Si(100)-(2×1), with one H on each dimer atom, reaction [C4H9O3P]H* + Ru(EtCp)2 → [C4H9O3P]Ru(EtCp)* + EtCpH (Ru(EtCp)2 = bis(ethylcyclopentadienyl)ruthenium) at a full inhibitor layer of butylphosphonic acid (bound by BuPO3H2 + H* → PC4H10O3* + H2; 5.1 per nm²), 1.18 nm² cell
functional: optB88-vdW//r2SCAN+rVV10
remark: not checked against measurements; from a constrained structure, not a true saddle
transition-state energy (relative to the separated reactants): 5.80 eV
activation barrier (from the adsorbed state): 6.64 eV

pristine W(110), reaction Zr(NMe2)4 → C8H23N4Zr* + H* (by C-H scission; Zr(NMe2)4 = tetrakis(dimethylamido)zirconium) at a full inhibitor layer of acetic acid (bound by AcOH → C2H3O2* + ½ H2; 7.4 per nm²), 1.48 nm² cell
functional: rev-vdW-DF2//r2SCAN+rVV10
remark: not checked against measurements; the inhibitors move aside, over an unknown barrier
transition-state energy (relative to the separated reactants): 2.39 eV
activation barrier (from the adsorbed state): 2.90 eV
shift of the transition-state energy by the inhibitor (inhibited less uninhibited surface, each at its best site): 5.60 eV
reaction energy (from the separated reactants to the adsorbed products): 1.22 eV

a-SiO2 with a surface OH coverage of 4.1 per nm², reaction Mo(CO)6 → Mo(CO)5* + CO at a full inhibitor layer of CF3COOH (bound by CF3COOH + OH* → C2O2F3* + H2O; 3.4 per nm²), 1.45 nm² cell
functional: HSE06-D3(BJ)//r2SCAN+rVV10
remark: not checked against measurements; an unconfirmed saddle; one patch of a glass that a learned potential made; the slab has a lower form
transition-state energy (relative to the separated reactants): 1.24 eV
activation barrier (from the adsorbed state): 1.76 eV
shift of the transition-state energy by the inhibitor (inhibited less uninhibited surface, each at its best site): 0.99 eV

amorphous Al2O3 with 7.2 OH per nm², reaction MoCl5 → MoCl4* + Cl* at a full inhibitor layer of butanoic acid (bound by nPrCOOH + OH* → C4H7O2* + H2O; 4.5 per nm²), 1.11 nm² cell
functional: r2SCAN+rVV10
remark: not checked against measurements; from a constrained structure, not a true saddle; one patch of a glass that a learned potential made; the slab has a lower form
transition-state energy (relative to the separated reactants): 2.47 eV
activation barrier (from the adsorbed state): 3.04 eV
shift of the transition-state energy by the inhibitor (inhibited less uninhibited surface, each at its best site): 4.24 eV

amorphous silicon oxycarbide with 9% C and no H (modelled as Si42C10O64), reaction Si-C + H2 → Si-H + H-C of one molecule with one Si-C bond, lowest found in a search over such bonds
functional: r2SCAN on r2SCAN+rVV10 geometries
remark: barely checked against measurements; the glass is a bond-switching model; probably about 0.2 eV too low, to judge by coupled cluster on molecules
transition-state energy (relative to the free gas and the empty glass): 1.55 eV

non-crystalline Ta2O5, reaction Ta-O + NH3 → Ta-NH2 + H-O of one molecule with one Ta-O bond, lowest found in a search over such bonds
functional: r2SCAN+rVV10
remark: barely checked against measurements; a learned potential made the glass; probably about 0.2 eV too low, to judge by coupled cluster on molecules; the search is unsure in glasses with a metal; the attacked bond doesn't fully break; includes a lasting rearrangement of the glass; a higher saddle may lie on the way
transition-state energy (relative to the free gas and the empty glass): -0.05 eV

a-Si3N4 with 4.3 NH2/nm² and 4.3 NH/nm², reaction N-H* + HfCl4 → N-HfCl3* + HCl at a full inhibitor layer of pivalic acid (bound by tBuCOOH + NH2* → C5H9O2* + NH3; 3.4 per nm²), 1.16 nm² cell
functional: rev-vdW-DF2//r2SCAN+rVV10
remark: not checked against measurements; from a constrained structure, not a true saddle; its edge-sharing tetrahedra may be unusually reactive; one patch of a glass that a learned potential made; the slab has a lower form
transition-state energy (relative to the separated reactants): 3.50 eV
activation barrier (from the adsorbed state): 3.83 eV
shift of the transition-state energy by the inhibitor (inhibited less uninhibited surface, each at its best site): 4.57 eV

bare Mo(110), reaction [C5H7O2]* + Mo(CO)6 → [C5H7O2]Mo(CO)5* + CO at a full inhibitor layer of acetylacetone (enol) (bound by Hacac → C5H7O2* + ½ H2; 3.3 per nm²), 1.54 nm² cell
functional: optB88-vdW//r2SCAN+rVV10
remark: not checked against measurements; an unconfirmed saddle
transition-state energy (relative to the separated reactants): 1.58 eV
activation barrier (from the adsorbed state): 2.15 eV

pristine Ru(0001), reaction CoCp(CO)2 → Co(C5H5)(CO)* + CO* (CoCp(CO)2 = dicarbonyl(cyclopentadienyl)cobalt) at a full inhibitor layer of butanethiol (bound by BuSH → C4H9S* + ½ H2; 5.7 per nm²), 1.57 nm² cell
functional: r2SCAN+rVV10
remark: not checked against measurements; a spectator ligand has slipped on or left its metal; the inhibitors move aside, over an unknown barrier; the top may be a constrained point on the way into the layer
transition-state energy (relative to the separated reactants): 2.10 eV
activation barrier (from the adsorbed state): 2.49 eV

bare TiN(100), reaction Ru(PhEt)(Et-chd) → Ru(PhEt)* + Et-chd* (Ru(PhEt)(Et-chd) = (1-ethyl-1,4-cyclohexadiene)(ethylbenzene)ruthenium) at a full inhibitor layer of acetic acid (bound by AcOH → C2H3O2* + ½ H2; 5.6 per nm²), 1.78 nm² cell
functional: rev-vdW-DF2//r2SCAN+rVV10
remark: not checked against measurements; a structure isn't fully relaxed; from a constrained structure, not a true saddle
transition-state energy (relative to the separated reactants): 4.85 eV
shift of the transition-state energy by the inhibitor (inhibited less uninhibited surface, each at its best site): 4.46 eV

hydroxylated monoclinic ZrO2(-111) with 4.5 bridging OH nm⁻², reaction [C5H13O2Si]* + Ru(EtCp)2 → EtCp* + [C5H13O2Si]Ru(EtCp)* (Ru(EtCp)2 = bis(ethylcyclopentadienyl)ruthenium) at a full inhibitor layer of trimethoxy(propyl)silane (bound by Si(nPr)(OMe)3 + H* → SiC5H13O2* + CH4O; 2.3 per nm²), 1.33 nm² cell
functional: r2SCAN+rVV10
remark: not checked against measurements; from a constrained structure, not a true saddle
transition-state energy (relative to the separated reactants): 4.57 eV
activation barrier (from the adsorbed state): 5.26 eV

a-HfO2 with a surface OH coverage of 6.7 per nm², reaction [C4H9S]* + Hf(MeCp)2Me(OMe) → Me* + [C4H9S]Hf(MeCp)2(OMe) (Hf(MeCp)2Me(OMe) = methoxo(methyl)bis(methylcyclopentadienyl)hafnium) at a full inhibitor layer of butanethiol (bound by BuSH + OH* → C4H9S* + H2O; 3.3 per nm²), less one molecule per cell,, 1.19 nm² cell
functional: rev-vdW-DF2//r2SCAN+rVV10
remark: not checked against measurements; one patch of a glass that a learned potential made
transition-state energy (relative to the separated reactants): 0.68 eV
activation barrier (from the adsorbed state): 1.51 eV
reaction energy (from the separated reactants to the adsorbed products): 0.64 eV
reaction energy (from the separated reactants to the separated products): 1.42 eV

bare Co(0001), reaction [C6H17N2Si]* + HfCl4 → Cl* + [C6H17N2Si]HfCl3* at a full inhibitor layer of bis(dimethylamino)dimethylsilane (bound by SiMe2(NMe2)2 → SiC6H17N2* + ½ H2; 0.7 per nm²), 1.47 nm² cell
functional: rev-vdW-DF2//r2SCAN+rVV10
remark: not checked against measurements; from a constrained structure, not a true saddle
transition-state energy (relative to the separated reactants): -0.49 eV
activation barrier (from the adsorbed state): 1.55 eV

BPSG with an atomic ratio B:P:Si = 3:2:14 (modeled as Si28B6P4O75), reaction B-O + NH3 → B-NH2 + H-O of one molecule with one B-O bond, at one 1.38 Å bond picked for a low transition state, with the attacked B bonded to 3 O, and the leaving O to 1 B and 1 P at an angle of 140° to the bond
functional: r2SCAN on r2SCAN+rVV10 geometries
remark: barely checked against measurements; the glass is a bond-switching model; other bonds change too; probably about 0.2 eV too low, to judge by coupled cluster on molecules
transition-state energy (relative to the free gas and the empty glass): 0.31 eV
activation barrier (from the molecule's lowest state beside the bond): 1.00 eV

pristine Cu(111), reaction HfCl4 → HfCl3* + Cl* at a full inhibitor layer of iodoethane (bound by EtI → C2H5* + I*; 2.7 per nm²), less one molecule per cell,, 1.48 nm² cell
functional: r2SCAN+rVV10
remark: not checked against measurements
transition-state energy (relative to the separated reactants): -1.14 eV
activation barrier (from the adsorbed state): 0.23 eV
shift of the transition-state energy by the inhibitor (inhibited less uninhibited surface, each at its best site): -0.03 eV
reaction energy (from the separated reactants to the adsorbed products): -1.23 eV

phosphosilicate glass with one P to eight Si (modelled as Si32P4O74), reaction Si-O + HF → Si-F + H-O of one molecule with one Si-O bond, at one 1.63 Å bond picked for a low product, with the attacked Si bonded to 4 O, and the leaving O to 2 Si at an angle of 156° to the bond
functional: PBE0-D3(BJ) on r2SCAN+rVV10 geometries
remark: barely checked against measurements; the glass is a bond-switching model; probably about 0.2 eV too low, to judge by coupled cluster on molecules
transition-state energy (relative to the free gas and the empty glass): 1.20 eV
activation barrier (from the molecule's lowest state beside the bond): 1.10 eV